Q: What does HSE06 give for AsTeSe2 (No. 1)?
A: The theoretical bandgap is 1.21 eV.

Q: What does GW (G0W0@HSE06) give for the cesium vanadium sulfide Cs4VS5 (No. 12) (start: HSE06)?
A: The theoretical bandgap is 3.36 eV.

Q: What does HSE06 give for B2O3 (No. 9)?
A: The theoretical bandgap is 8.08 eV.
Experiment gives B2O3 (α, hexagonal, P3121) a band gap of 9.0 eV.

Q: What does r2SCAN+rVV10 give for the yttrium bismuth indium oxide YBiIn2O6 (No. 31)?
A: The theoretical bandgap is 3.42 eV.

Task: estimate the HSE06 result for wurtzite CuH.
Answer: theoretical bandgap 1.49 eV

Task: estimate the r²SCAN result for AlGe3N5 (No. 176).
Answer: theoretical bandgap 2.23 eV

Task: estimate the B3LYP result for the iridium tungsten oxide Ir2WO6 (No. 150).
Answer: theoretical bandgap 2.65 eV

Task: estimate the r²SCAN result for YbVO2 (Fd-3m).
Answer: theoretical bandgap 0.05 eV

Q: What does r2SCAN+rVV10 give for the gallium aluminum sulfide GaAlS3 (No. 141) (NSP calculation)?
A: The theoretical bandgap is 1.35 eV.

Q: What does r²SCAN give for ordered In0.5GaAl0.5O3 (No. 2)?
A: The theoretical bandgap is 2.90 eV.

Q: What does r2SCAN+rVV10 give for the ruthenium indium antimonide Ru2InSb5 (No. 62)?
A: The theoretical bandgap is 0.00 eV.

Q: What does r²SCAN give for TiZnSn6 intermetallic (No. 147)?
A: The theoretical bandgap is 0.00 eV.

Task: estimate the r2SCAN+U result for the barium manganese tantalum oxide BaMnTaO5 (No. 55).
Answer: theoretical bandgap 2.93 eV

Q: What does r2SCAN+rVV10 give for the niobium phosphide NbP2 (No. 14) (NSP calculation)?
A: The theoretical bandgap is 0.00 eV.

Q: What does r²SCAN give for Sc2Re (Fd-3m)?
A: The theoretical bandgap is 0.00 eV.

Q: What does HSE06 give for MgIn2S4 (Imma)?
A: The theoretical bandgap is 1.98 eV.